## Ag4Y4Se3STe4 (Pm)
MN12-SX results
theoretical band gap: 2.38 eV

## PbMgKCs (Amm2)
WC results
theoretical band gap: 0.00 eV

## Ca2AlNS2 (Cmc21)
GW (G0W0@r2SCAN) results
theoretical smallest direct gap: 4.774 eV

## ZnHgSe2 (P21/m), on the lattice of ZnHgS2
B3LYP results
theoretical band gap: 1.42 eV

## SrPdPO6 (P312)
DFT (PBEsol) results
volume: 12.3 Å³ per atom

## Zn7V (Fm-3m)
vdW-DF2 results
density of states within about 0.4 eV of the Fermi level: 0.415 states/eV per atom

## AuNi2Cu9 (P4/mmm), lattice fixed to that of Pd9Ni2Au
DFT (PBEsol) results
density of states within about 0.4 eV of the Fermi level: 0.723 states/eV per atom

## Ti5Si (R32), at 2.5 GPa
PET-OMAD-S (machine-learned potential) results
volume: 15.4 Å³ per atom

## Al2TaC2 (C2/c)
HSE06 hybrid DFT results
formation energy: 0.00 eV per atom

## PbAgOBr (P4/nmm), pressure: 1 GPa
r2SCAN+rVV10 results
theoretical band gap: 0.72 eV

## NiHf3P (Cmcm)
DFT (PBEsol) results
bulk modulus: 143 GPa

## InMn5 (Cmmm), uniaxial [010] strain of -1%
r2SCAN meta-GGA results
remark: doubtful: it relaxed to a cell whose proportions differ from the given one's by over 8%
net magnetic moment: 3.10 μB per atom